Computed values

1. (111) face of silicon with one fluorine atom bonded to each outermost atom, recoil ejection of SiF from the surface, kick along the outward normal to the group SiF as a whole, which has 3 Si-Si bonds to the surface and whose Si lies 1.61 Å below the highest atom, 1.15 nm² cell at 0 K, one trajectory after a recoil of 7.628 eV: r²SCAN molecular dynamics magnetization integrated over the atomic spheres of the SiF at 114.57 fs 0.22 μB